DFT results

PBEsol predicts that Pd2Ni3In2 (space group C2/m) has a frequency of the lowest Γ-point optical mode (negative values denote imaginary frequencies) of 79.24 cm⁻¹. PBEsol gives ZrInAl2 (space group P4/mmm) (remark: without LO-TO splitting) a maximum zone-center phonon frequency (no LO-TO splitting) of 293 cm⁻¹. mTASK predicts that Ag3P11 (space group Cm) has an effective mass of electrons of 0.55 m0. optPBE-vdW gives PtCo3Al (space group Imm2) an E_form of -0.28 eV per atom. PBEsol gives AlSn2TaO6 (space group Fm-3m) a V/N of 11.8 Å^3/atom. revTPSS predicts that KLaTi2O6 (space group P4/mmm) has an E_form of -3.09 eV per atom. DD-r2SCANH predicts that C6H6F8O6 (space group C2/c) has a calculated E_gap of 9.90 eV. vdW-DF3-opt1 predicts that Ti2TaMoCu2 (space group P4mm) has an E_form of -0.17 eV per atom. HSE06+D3(BJ) predicts that ordered MoReS2.5Te0.5Se (space group Pm) has a V/N of 17.7 Å^3/atom. r²SCAN gives Fe4CoBi4 (space group I4/m) a calculated E_gap of 0.00 eV. HSE06 gives SrGeP2O8 (space group C2/m) (+2.4% biaxial strain parallel to (001), zero out-of-plane strain) a threshold energy for strong absorption (10 per micrometer) of 7.127 eV, a R(589 nm) of 5.755 %, a real part of the complex refractive index at 589 nm of 1.631, a k (589 nm) of 0.000, a real part of the complex refractive index at 193 nm of 1.839 and a k (193 nm) of 0.006. r2SCAN+rVV10 predicts that a 2D slab of Tl2O has a calculated direct band gap of 1.180 eV.